First-principles data

Within harmonic transition-state theory on r²SCAN+rVV10//rev-vdW-DF2, the reaction acac* → CH3C(CH)O* + CH3CO* on Cu(111) (acac: acetylacetonate) (remark: the same calculation in rev-vdW-DF2 missed its lab check on barriers) is found to have a log10 of the forward rate constant in s⁻¹ (200 °C) of -0.7, a log10 of the forward rate constant in s⁻¹ (300 °C) of 1.5, a log10 of the forward rate constant in s⁻¹ (400 °C) of 3.1 and a log10 of the backward rate constant in s⁻¹ (300 °C, per site at unit coverages) of 9.2.
the loss of one Cl atom from adsorbed SiClCH3 to the Ru(0001) surface, leaving SiCH3* and Cl* was studied in harmonic transition-state theory on optB88-vdW//rev-vdW-DF2 (remark: the same calculation in rev-vdW-DF2 missed its lab check on barriers), where its log10 of the forward rate constant in s⁻¹ (200 °C) equals 11.9, its log10 of the forward rate constant in s⁻¹ (300 °C) equals 12.0, its log10 of the forward rate constant in s⁻¹ (400 °C) equals 12.1 and its log10 of the backward rate constant in s⁻¹ (300 °C, per site at unit coverages) equals 5.9.
Within harmonic transition-state theory on rev-vdW-DF2, the reaction NbH(Cp)* → NbH* + (Cp)* on Si-terminated NbSi2(10-12) (remark: this method missed its lab check on barriers; no saddle, and the path may rise further) is found to have a log10 of the forward rate constant in s⁻¹ (200 °C) of -14.2, a log10 of the forward rate constant in s⁻¹ (300 °C) of -9.5 and a log10 of the forward rate constant in s⁻¹ (400 °C) of -6.2.
AlH(CH3)2Cl(ads) → AlH(CH3)2(ads) + Cl(ads) on Al3Sc(111) with mixed Al/Sc termination was studied in harmonic transition-state theory on r²SCAN+rVV10//rev-vdW-DF2 (remark: the same calculation in rev-vdW-DF2 missed its lab check on barriers; no saddle, as the path falls straight to the products), where its log10 of the forward rate constant in s⁻¹ (200 °C) equals 10.6, its log10 of the forward rate constant in s⁻¹ (300 °C) equals 10.8, its log10 of the forward rate constant in s⁻¹ (400 °C) equals 10.9 and its log10 of the backward rate constant in s⁻¹ (300 °C, per site at unit coverages) equals 9.4.
the reaction SiF2I* → SiFI* + F* on Si-terminated NiSi2(111) was studied in harmonic transition-state theory on RPBE//rev-vdW-DF2, where its log10 of the forward rate constant in s⁻¹ (200 °C) equals 0.9, its log10 of the forward rate constant in s⁻¹ (300 °C) equals 2.9, its log10 of the forward rate constant in s⁻¹ (400 °C) equals 4.4 and its log10 of the backward rate constant in s⁻¹ (300 °C, per site at unit coverages) equals 3.8.
Within harmonic transition-state theory on optB88-vdW//rev-vdW-DF2, CH3C(CH2)CH2(ads) → CH3C(CH)CH2(ads) + H(ads) on IrAl(110) with mixed Al/Ir termination (remark: the same calculation in rev-vdW-DF2 missed its lab check on barriers) is found to have a log10 of the forward rate constant in s⁻¹ (200 °C) of 6.6, a log10 of the forward rate constant in s⁻¹ (300 °C) of 7.8, a log10 of the forward rate constant in s⁻¹ (400 °C) of 8.6 and a log10 of the backward rate constant in s⁻¹ (300 °C, per site at unit coverages) of 6.9.
the reaction hfac* + O* → CF3C(O)CC(CF3)O* + OH* on Ir(211) (hfac: hexafluoroacetylacetonate) was studied in harmonic transition-state theory on rev-vdW-DF2 (remark: this method missed its lab check on barriers; a much lower path may exist), where its log10 of the forward rate constant in s⁻¹ (200 °C, per site at unit coverages) equals -3.7, its log10 of the forward rate constant in s⁻¹ (300 °C, per site at unit coverages) equals -0.7, its log10 of the forward rate constant in s⁻¹ (400 °C, per site at unit coverages) equals 1.4 and its log10 of the backward rate constant in s⁻¹ (300 °C, per site at unit coverages) equals -0.6.
the reaction CCCC* → CCC* + C* on Al-terminated θ-CuAl2(001) was studied in harmonic transition-state theory on r²SCAN+rVV10//rev-vdW-DF2 (remark: the same calculation in rev-vdW-DF2 missed its lab check on barriers; a much lower path may exist), where its log10 of the forward rate constant in s⁻¹ (200 °C) equals -2.4, its log10 of the forward rate constant in s⁻¹ (300 °C) equals 0.3 and its log10 of the forward rate constant in s⁻¹ (400 °C) equals 2.2.
Within harmonic transition-state theory on rev-vdW-DF2, the reaction C2H2* → 2 CH* on N/Ti-terminated TiN(100) (remark: this method missed its lab check on barriers) is found to have a log10 of the forward rate constant in s⁻¹ (200 °C) of -2.2, a log10 of the forward rate constant in s⁻¹ (300 °C) of 0.4, a log10 of the forward rate constant in s⁻¹ (400 °C) of 2.2, a log10 of the backward rate constant in s⁻¹ (300 °C, per site at unit coverages) of 8.9 and a log10 of the reaction probability per collision from the gas (300 °C) of -10.7.
the formation of surface-bound EtCp and one O adatom from the adsorbed ring species cyclo[C(CH2CH3)(O)CHCHCHCH] on Rh(111) was studied in harmonic transition-state theory on optB88-vdW//rev-vdW-DF2 (remark: the same calculation in rev-vdW-DF2 missed its lab check on barriers), where its log10 of the forward rate constant in s⁻¹ (200 °C) equals 9.0, its log10 of the forward rate constant in s⁻¹ (300 °C) equals 9.7, its log10 of the forward rate constant in s⁻¹ (400 °C) equals 10.2 and its log10 of the backward rate constant in s⁻¹ (300 °C, per site at unit coverages) equals 0.4.
splitting of chemisorbed CH3CHCH3 into adsorbed CH3CHCH2 and a hydrogen adatom on Si-terminated C54-type TiSi2(111) was studied in harmonic transition-state theory on r²SCAN+rVV10//rev-vdW-DF2 (remark: the same calculation in rev-vdW-DF2 missed its lab check on barriers), where its log10 of the forward rate constant in s⁻¹ (200 °C) equals -1.5, its log10 of the forward rate constant in s⁻¹ (300 °C) equals 0.9, its log10 of the forward rate constant in s⁻¹ (400 °C) equals 2.6 and its log10 of the backward rate constant in s⁻¹ (300 °C, per site at unit coverages) equals 4.6.
Within harmonic transition-state theory on RPBE//rev-vdW-DF2, the formation of RhCl2* and SiH3Cl* from RhCl3* and SiH3* on the Si-terminated (011) facet of MnP-type RhSi (b < a < c setting) (remark: further bonds break past the saddle) is found to have a log10 of the forward rate constant in s⁻¹ (200 °C, per site at unit coverages) of 10.1, a log10 of the forward rate constant in s⁻¹ (300 °C, per site at unit coverages) of 10.6, a log10 of the forward rate constant in s⁻¹ (400 °C, per site at unit coverages) of 10.9 and a log10 of the backward rate constant in s⁻¹ (300 °C, per site at unit coverages) of 12.4.
Within harmonic transition-state theory on RPBE//rev-vdW-DF2, the reaction tmeda* → CH3N(CH2)CH2CH2N(CH3)CH3* + H* on Al/Ni-terminated NiAl(110) (tmeda: tetramethylethylenediamine) (remark: the reactant is unbound in this method, so this means little) is found to have a log10 of the forward rate constant in s⁻¹ (200 °C) of -1.2, a log10 of the forward rate constant in s⁻¹ (300 °C) of 1.2 and a log10 of the forward rate constant in s⁻¹ (400 °C) of 3.0.
the reaction Rh(acac)(CO)2* + H* → Rh(CO)2* + Hacac* on Al/Rh-terminated RhAl(110) (Hacac: acetylacetone (enol), acac: acetylacetonate) was studied in harmonic transition-state theory on optB88-vdW//rev-vdW-DF2 (remark: the same calculation in rev-vdW-DF2 missed its lab check on barriers; the saddle is only one stage's, and another may be higher; DFT didn't follow the whole path), where its log10 of the forward rate constant in s⁻¹ (200 °C, per site at unit coverages) equals 0.6, its log10 of the forward rate constant in s⁻¹ (300 °C, per site at unit coverages) equals 3.1, its log10 of the forward rate constant in s⁻¹ (400 °C, per site at unit coverages) equals 4.9 and its log10 of the backward rate constant in s⁻¹ (300 °C, per site at unit coverages) equals 3.0.
Within harmonic transition-state theory on RPBE//rev-vdW-DF2, the loss of one H atom from adsorbed SiH(CH3)3 to the Mo(110) surface, leaving Si(CH3)3* and H* (remark: the path may rise further; it probably has a faster way to split; only an estimate, as no saddle converged; the reactant is unbound in this method, so this means little) is found to have a log10 of the forward rate constant in s⁻¹ (200 °C) of 8.2, a log10 of the forward rate constant in s⁻¹ (300 °C) of 8.7 and a log10 of the forward rate constant in s⁻¹ (400 °C) of 9.1.
the surface reaction BO_ads → B_ads + O_ads on the Si termination of PtSi(011) (cell parameters b < a < c) was studied in harmonic transition-state theory on RPBE//rev-vdW-DF2, where its log10 of the forward rate constant in s⁻¹ (200 °C) equals -12.4, its log10 of the forward rate constant in s⁻¹ (300 °C) equals -7.9 and its log10 of the forward rate constant in s⁻¹ (400 °C) equals -4.8.
the reaction W((CH3)3CN)2(N(CH3)2)* → W((CH3)3CN)(N(CH3)2)* + (CH3)3CN* on W(110) was studied in harmonic transition-state theory on optB88-vdW//rev-vdW-DF2 (remark: the same calculation in rev-vdW-DF2 missed its lab check on barriers), where its log10 of the forward rate constant in s⁻¹ (200 °C) equals 1.4, its log10 of the forward rate constant in s⁻¹ (300 °C) equals 3.3, its log10 of the forward rate constant in s⁻¹ (400 °C) equals 4.7 and its log10 of the backward rate constant in s⁻¹ (300 °C, per site at unit coverages) equals -8.0.
the elementary step *SiHCl3 → *SiHCl2 + *Cl on tetragonal-phase MoSi2(110) with mixed Mo/Si termination was studied in harmonic transition-state theory on r²SCAN+rVV10//rev-vdW-DF2 (remark: the same calculation in rev-vdW-DF2 missed its lab check on barriers), where its log10 of the forward rate constant in s⁻¹ (200 °C) equals 10.5, its log10 of the forward rate constant in s⁻¹ (300 °C) equals 10.9, its log10 of the forward rate constant in s⁻¹ (400 °C) equals 11.2, its log10 of the backward rate constant in s⁻¹ (300 °C, per site at unit coverages) equals 9.9 and its log10 of the reaction probability per collision from the gas (300 °C) equals 0.0.
Within harmonic transition-state theory on optB88-vdW//rev-vdW-DF2, the reaction TiCpCl2* + AlH(CH3)2Cl* → TiHCpCl2* + Al(CH3)2Cl* on Al-terminated Al3Ti(110) (remark: the same calculation in rev-vdW-DF2 missed its lab check on barriers; a much lower path may exist) is found to have a log10 of the forward rate constant in s⁻¹ (200 °C, per site at unit coverages) of 2.2, a log10 of the forward rate constant in s⁻¹ (300 °C, per site at unit coverages) of 4.0 and a log10 of the forward rate constant in s⁻¹ (400 °C, per site at unit coverages) of 5.4.
the reaction Mo(N(CH3)2)2(NH3)* → Mo(N(CH3)2)2* + NH3* on Mo/N-terminated β-Mo2N(001) was studied in harmonic transition-state theory on optB88-vdW//rev-vdW-DF2 (remark: the same calculation in rev-vdW-DF2 missed its lab check on barriers), where its log10 of the forward rate constant in s⁻¹ (200 °C) equals 4.1, its log10 of the forward rate constant in s⁻¹ (300 °C) equals 6.2 and its log10 of the forward rate constant in s⁻¹ (400 °C) equals 7.6.
Within harmonic transition-state theory on RPBE//rev-vdW-DF2, the surface reaction TiCl4(ads) + H(ads) → TiCl3(ads) + HCl(ads) on Si-terminated TiSi(210) (lattice parameters b < c < a) is found to have a log10 of the forward rate constant in s⁻¹ (200 °C, per site at unit coverages) of -0.7, a log10 of the forward rate constant in s⁻¹ (300 °C, per site at unit coverages) of 1.8, a log10 of the forward rate constant in s⁻¹ (400 °C, per site at unit coverages) of 3.5 and a log10 of the backward rate constant in s⁻¹ (300 °C, per site at unit coverages) of 8.0.
Within harmonic transition-state theory on optB88-vdW//rev-vdW-DF2, the reaction Ti(CH3C(CH2)CH3)(CH3)Cl2* → Ti(CH3)Cl2* + CH3C(CH2)CH3* on Al-terminated γ-TiAl(110) (remark: the same calculation in rev-vdW-DF2 missed its lab check on barriers; no saddle, as the path falls straight to the products) is found to have a log10 of the forward rate constant in s⁻¹ (200 °C) of 12.8, a log10 of the forward rate constant in s⁻¹ (300 °C) of 13.1, a log10 of the forward rate constant in s⁻¹ (400 °C) of 13.1 and a log10 of the backward rate constant in s⁻¹ (300 °C, per site at unit coverages) of 10.6.
Within harmonic transition-state theory on r²SCAN+rVV10//rev-vdW-DF2, Ta(CH3O)3(NH3)* isomerization to Ta(CH3OH)(CH3O)2(NH2)* on ε-TaN(10-11) (N termination) (remark: the same calculation in rev-vdW-DF2 missed its lab check on barriers; the barrier may be too low, as DFT didn't follow the whole path) is found to have a log10 of the forward rate constant in s⁻¹ (200 °C) of 0.4, a log10 of the forward rate constant in s⁻¹ (300 °C) of 2.8, a log10 of the forward rate constant in s⁻¹ (400 °C) of 4.4 and a log10 of the backward rate constant in s⁻¹ (300 °C) of 7.0.
Within harmonic transition-state theory on r²SCAN+rVV10//rev-vdW-DF2, CCHCHCHC(a) → CHCHC(a) + CHC(a) at the Si-terminated Mo3Si(110) surface (remark: the same calculation in rev-vdW-DF2 missed its lab check on barriers) is found to have a log10 of the forward rate constant in s⁻¹ (200 °C) of 0.9, a log10 of the forward rate constant in s⁻¹ (300 °C) of 2.9, a log10 of the forward rate constant in s⁻¹ (400 °C) of 4.4 and a log10 of the backward rate constant in s⁻¹ (300 °C, per site at unit coverages) of 1.6.